Computed values

GGA-PBEsol run on AlGa2InSb4 (P-42m), +2% biaxial strain in the (001) plane, other dimensions held finished: lowest optical phonon frequency at Γ (imaginary shown as negative) = 46.29 1/cm
SOGGA run on Mg4Bi2AsPO12 (Amm2), at 6 GPa finished: cell volume per atom = 12 A^3/atom
GGA-PBEsol run on Zn3MgO4 (R3m) finished: lowest optical phonon frequency at Γ (imaginary shown as negative) = 65.54 1/cm, orientation-averaged phonon thermal conductivity at 300 K = 30.89 W/(m·K), phonon thermal conductivity perpendicular to the c-axis at 300 K = 35.17 W/(m·K), κ_l,avg (300 K, no isotope scattering) = 33.57 W/(m·K)
r²SCAN run on PtVGe (P2_1/m), +4.5% biaxial strain in the (100) plane finished: lowest optical phonon frequency at Γ (imaginary shown as negative) = 72.04 1/cm
GGA-PBEsol run on NaAgF2 (P21/m) finished: formation energy = -1.8 eV atom⁻¹
WC run on BiSbIn2O6 (Pmn21) finished: calculated band gap = 2.0 eV
TM run on MoV4 (R-3m), at 12 GPa finished: electronic density of states near the Fermi level (within about 0.2 eV) = 1.333 states/eV per atom
GGA-PBEsol run on Ti2Sr2Ba2Se5S3 (P1) finished: formation energy = -1.7 eV atom⁻¹
r²SCAN run on TaSi2 (Cmcm) finished: lowest optical phonon frequency at Γ (imaginary shown as negative) = 74.43 1/cm
GGA-PBEsol run on SnAuCu (I4/mmm) finished: lowest optical phonon frequency at Γ (imaginary shown as negative) = 39.17 1/cm
rVV10 run on Sn3Se4Te2 (P-3m1), -0.8% uniaxial strain along [11-20] finished: lowest optical phonon frequency at Γ (imaginary shown as negative) = 19.40 1/cm
r²SCAN run on InNi6Sb (P-6m2), on the lattice of Pd6InSb finished: calculated band gap = 0.0 eV